First-principles data

[PBE] NbP (niobium phosphide) (I41md, no. 109), (100) slab, 5.0 Å film: ⟨dNN⟩ = 2.459 Å, film thickness t from the outermost nuclear positions = 3.334 Å, minimum interatomic distance = 2.388 Å
[PBEsol] CaCuP (P63/mmc), (11-20) surface, 4.0 Å film: ⟨dNN⟩ = 2.394 Å, film thickness t from the outermost nuclear positions = 1.871 Å, minimum interatomic distance = 2.197 Å
[PBEsol] TiTaGe2Si2 (F222), (110) surface, 8.4 Å film: ⟨dNN⟩ = 2.542 Å, film thickness t from the outermost nuclear positions = 7.668 Å, minimum interatomic distance = 2.499 Å
[r2SCAN] cubic CsO4Cl (F-43m), (001) surface, 16.2 Å film: ⟨dNN⟩ = 1.757 Å, film thickness t from the outermost nuclear positions = 13.58 Å, minimum interatomic distance = 1.444 Å
[PBEsol] tantalum niobium nitride TaNbN2 (P-6m2, no. 187), (11-20) slab, 5.9 Å film: ⟨dNN⟩ = 2.060 Å, film thickness t from the outermost nuclear positions = 4.361 Å, minimum interatomic distance = 1.995 Å
[PBE+D3(BJ)] HfSeS (P3m1, no. 156), 2D sheet, 2 layers: ⟨dNN⟩ = 2.586 Å, thickness excluding van der Waals radii = 9.028 Å, average interlayer spacing = 5.911 Å
[PBE] molybdenum indium telluride Mo3InTe3 (P63/m, no. 176), (0001) slab, 11.5 Å film: ⟨dNN⟩ = 2.810 Å, film thickness t from the outermost nuclear positions = 9.434 Å, minimum interatomic distance = 2.470 Å
[PBE] FeCoB2 (Pmn21), (100) surface, 7.5 Å film: ⟨dNN⟩ = 1.939 Å, film thickness t from the outermost nuclear positions = 5.905 Å, minimum interatomic distance = 1.785 Å
[PBEsol] Zn5S3Se2(11-20) slab (R3m, no. 160), 5.8 Å film: ⟨dNN⟩ = 2.303 Å, film thickness t from the outermost nuclear positions = 4.384 Å, minimum interatomic distance = 2.239 Å
[PBEsol] platinum nickel germanide PtNiGe2 (P21/m, no. 11), (010) slab, 3.6 Å film: ⟨dNN⟩ = 2.411 Å, film thickness t from the outermost nuclear positions = 2.725 Å, minimum interatomic distance = 2.380 Å
[PBEsol] hafnium zirconium nitride HfZr4N5 (I4/m, no. 87), (001) slab, 4.5 Å film: ⟨dNN⟩ = 2.198 Å, film thickness t from the outermost nuclear positions = 2.313 Å, minimum interatomic distance = 2.134 Å
[LDA] palladium nickel silicide PdNiSi2 (Pmn21, no. 31), (010) slab, 16.0 Å film: ⟨dNN⟩ = 2.312 Å, film thickness t from the outermost nuclear positions = 14.81 Å, minimum interatomic distance = 2.234 Å